Simulation summary

compound	space group	case	expt.	method	result
Al₄P₃Sb	Amm2, no. 38	[100] axis strained uniaxially by +1%	-	DFT (PBEsol)	a 4.022 Å; cell length b 7.978 Å; lattice constant c 11.22 Å; mass density 2.977 g/cc; average distance from each atom to its closest neighbor 2.406 Å; d_min(Sb–first shell) 2.560 Å
Ni₅SbTe₂	I4/mmm, no. 139	at a pressure of 2 GPa	-	r²SCAN+rVV10	a 3.740 Å; lattice constant c 18.65 Å; mass density 8.534 g/cc; average distance from each atom to its closest neighbor 2.499 Å; d_min(Sb–first shell) 2.562 Å; maximum first-shell bond length around antimony 2.645 Å
CdHg2S2Se	Cmc21	-	-	r2SCAN meta-GGA	a 12.71 Å; cell length b 7.343 Å; lattice constant c 6.925 Å; mass density 6.746 g/cc; average distance from each atom to its closest neighbor 2.570 Å
H₃SBr	R3m, no. 160	-	-	HSE06+D3	a 5.490 Å; lattice constant c 9.073 Å; mass density 2.419 g/cc; average distance from each atom to its closest neighbor 1.556 Å; d_min(H–first shell) 1.383 Å; maximum first-shell bond length around hydrogen 1.383 Å
InAl3PAs3	Pmm2	at 8 GPa	-	r2SCAN meta-GGA	a 3.935 Å; cell length b 3.935 Å; lattice constant c 11.12 Å; mass density 4.355 g/cc; average distance from each atom to its closest neighbor 2.385 Å; d_min(As–first shell) 2.378 Å
SO₂	P2₁, no. 4	at a pressure of 3 GPa	SO2 (phase not stated) at ambient pressure: density 1.9 g/cm³	HSE06+D3	a 3.750 Å; cell length b 4.173 Å; lattice constant c 6.019 Å; mass density 2.309 g/cc; average distance from each atom to its closest neighbor 1.424 Å; d_min(O–first shell) 1.423 Å
RbO₂Cl	Cmcm, no. 63	(001) plane strained biaxially by +1%	-	r2SCAN meta-GGA	a 6.413 Å; cell length b 6.526 Å; lattice constant c 7.755 Å; mass density 3.129 g/cc; average distance from each atom to its closest neighbor 1.921 Å; d_min(O–first shell) 1.574 Å
CaO	-	-	a = 4.799 Å (lime, cubic), density 3.34 g/cm³ (cubic, 298 K)	r2SCAN meta-GGA	a 4.795 Å; mass density 3.379 g/cc; average distance from each atom to its closest neighbor 2.397 Å